Calculated properties

HSE06 hybrid DFT run on Ti₃Zn₂O₈ (#12), antimony atom occupying a zinc lattice site, 1 out of 4 finished: substitution energy = 2.50 eV
HSE06 hybrid DFT run on AgAlS2 (P3m1), Li substituting for Ag, 1 in 9 finished: substitution energy = -1.95 eV
r2SCAN+D3(BJ)-ATM run on Mg3Zn3S2Te4 (P1), Bi substituting for Mg (next to 2 S and 2 Te), 1 in 9 (remark: doubtful: it includes the strain energy of another functional's geometry) finished: substitution energy = 3.41 eV
SOGGA run on Sn₂Hg₃Ag₄Se₉ (#1), indium atom occupying a mercury lattice site (site 1 of 3), 1 out of 6 (remark: doubtful: it includes the strain energy of another functional's geometry) finished: substitution energy = -0.59 eV
DFT (PBEsol) run on WNb₂Hf₂C₅ (#160), silicon atom occupying a carbon lattice site (next to 6 Hf), 1 out of 20 finished: substitution energy = 3.71 eV
r2SCAN meta-GGA run on A15 NiV₃, indium atom occupying a nickel lattice site, 1 out of 8 finished: substitution energy = 1.66 eV
r2SCAN+rVV10 run on LaNiN (P42/mmc), O substituting for N, 1 in 8 finished: substitution energy = -2.20 eV
PET-OMat-S (machine-learned potential) run on Co₁₂Y₂P₇ (#174), tantalum atom occupying an yttrium lattice site (15-fold site), 1 out of 4 finished: substitution energy = 1.68 eV
HSE06 hybrid DFT run on TiSnO₃ (#2), vanadium atom occupying a titanium lattice site, 1 out of 6 (remark: doubtful: it includes the strain energy of another functional's geometry) finished: substitution energy = 1.90 eV
HSE06 hybrid DFT run on auricupride (Cu₃Au), vanadium atom occupying a copper lattice site, 1 out of 24 (remark: doubtful: it includes the strain energy of another functional's geometry) finished: substitution energy = 0.21 eV
MACE-MPA-0+D3(BJ) (machine-learned potential) run on ordered W₀.₅Mo₀.₅SeTe (#164), bromine atom occupying a tellurium lattice site (site 2 of 2), 1 out of 16 finished: substitution energy = -0.46 eV
r2SCAN+SOC run on PtCu3Zn4 (Pmma), Al substituting for Zn (site 2 of 2), 1 in 16 (remark: doubtful: it includes the strain energy of another functional's geometry) finished: substitution energy = -0.52 eV
DFT (PBEsol) run on Ru₃Ba₄O₁₀ (#64), iron atom occupying a ruthenium lattice site (site 1 of 2), 1 out of 6 (remark: doubtful) finished: substitution energy = -1.02 eV
PET-OMat-S (machine-learned potential) run on GdOCl (P4/nmm), Br substituting for Cl, 1 in 8 finished: substitution energy = 0.68 eV
DFT (PBEsol) run on IrNb₃ (#223), magnesium atom occupying an iridium lattice site, 1 out of 8 finished: substitution energy = 2.82 eV
r2SCAN meta-GGA run on AlCoTi (#194), zinc atom occupying an aluminum lattice site (site 1 of 2), 1 out of 12 finished: substitution energy = 0.48 eV